1. gaseous SiMe(OSiH3), name: methyl(siloxo)silicon: ωB97M-V//ωB97X-D3(BJ) change in the cation's energy on relaxing from the neutral's geometry -0.53 eV, change in the anion's energy on relaxing from the neutral's geometry -0.20 eV